Computed values

compound	symmetry	system	method	remark	result
Ba2Cu3AgO4	C2/m	at 1.5 GPa	r2SCAN+rVV10	-	mean atomic volume 16 Å³/atom
MgNiTh2N4	No. 25	under +1.5% shear between [001] and [100]	DFT-HSE06	doubtful	theoretical minimum vertical band gap 0.855 eV
In2Al3GaAs4P2	No. 8	P = 2 GPa	evGW@r2SCAN	-	theoretical energy band gap 1.6 eV
Cs3RbAs4H4	No. 1	-	DFT-HSE06	-	mean interatomic distance between rubidium and its 3 nearest neighbouring atoms 3.025 Å